r²SCAN+rVV10 run on amorphous SiO2 film surface with an areal OH density of 4.1/nm², triisobutylaluminium adsorbed on a full inhibitor layer of (dimethylamino)trimethylsilane (bound by SiMe3(NMe2) + H* → SiC3H9* + C2H7N; 2.8 per nm²), slab cell with a surface area of 1.45 nm² (remark: one patch of a glass that a learned potential made; the slab has a lower form) finished: minimum Al(molecule)–H(inhibitor) distance = 2.33 Å, Δz of the precursor's Al from the undisturbed layer's top heavy atom, positive above it = 1.7 Å, Bader net charge of the adsorbate = 0.01 e
r²SCAN+rVV10 run on bare Ru(0001), triisobutylaluminium adsorbed on a full inhibitor layer of butanethiol (bound by BuSH → C4H9S* + ½ H2; 5.7 per nm²), less one molecule per cell,, 1.57 nm² cell finished: minimum Al(molecule)–H(inhibitor) distance = 2.79 Å, Δz of the precursor's Al from the undisturbed layer's top heavy atom, positive above it = 0.8 Å, Bader net charge of the adsorbate = -0.01 e
r²SCAN+rVV10 run on bare (110) face of tungsten, AlCl3 adsorbed on a full inhibitor layer of butanethiol (bound by BuSH → C4H9S* + ½ H2; 6.1 per nm²), less one molecule per cell,, slab cell with a surface area of 1.48 nm² (remark: it binds more strongly between the inhibitors; the reference layer relaxed to a lower form) finished: minimum Al(molecule)–H(inhibitor) distance = 2.11 Å, Δz of the precursor's Al from the undisturbed layer's top heavy atom, positive above it = 1.2 Å, Bader net charge of the adsorbate = 0.01 e